DFT results

PET-OMAD-S (machine-learned potential) run on AuCa3Ge2Sn3 (space group P-62m) finished: bulk modulus = 55 GPa
DFT (PBEsol) run on Sr3V2O5H2 (space group Immm) (remark: not the ground state) finished: bulk modulus = 117 GPa
MACE-MPA-0 (machine-learned potential) run on Ti5C4O (space group Immm) finished: bulk modulus = 261 GPa
PET-MAD-S 1.6 (machine-learned potential) run on Ga2PdSc3 (space group P4/mmm) finished: bulk modulus = 78 GPa
PET-MAD-S 1.6 (machine-learned potential) run on Ba4SbBr5 (space group C2/m) finished: bulk modulus = 21 GPa
r2SCAN meta-GGA run on Au2S4SnSr (space group I222) finished: bulk modulus = 27 GPa
r2SCAN meta-GGA run on MoNbW2 (space group Immm) finished: bulk modulus = 271 GPa
MACE-MPA-0 (machine-learned potential) run on Zr4Cu3AuAlGa3 (space group R3m) finished: bulk modulus = 99 GPa